Task: estimate the r²SCAN on HSE06 geometries result for Zn on In's site in bixbyite In2O3 [Ia-3] (charge +1, spin 1, on the In site with 6 O at a mean 2.19 Å, about C2 symmetry, nucleus: O with 4 In at 2.14 to 2.29 Å, 2.66 Å from the atom with the most spin, mean of 2 alike) (remark: a lower, rearranged state exists).
Answer: electric quadrupole interaction constant eQV_zz/h of O-17 -1.55 MHz and net spin within the atom's Voronoi cell 0.131 electrons

Q: What does HSE06 on r²SCAN geometries give for an O atom (bonded to 1 In and 2 Ga; to 1 In and 3 Ga without the defect; 2.02 Å from the defect) at an O vacancy (charge +2; the missing O was bonded to 1 In and 2 Ga; nearest metals Ga at 1.9 Å, In at 2.5 Å, Ga at 2.7 Å, In at 3.4 Å and Ga at 3.5 Å) in amorphous indium gallium oxide with an atomic In:Ga ratio of 1:1 (remark: such values missed their lab check; a learned potential made the glass; includes a lasting rearrangement of the glass)?
A: The ¹⁷O quadrupolar coupling constant C_Q is 4.28 MHz.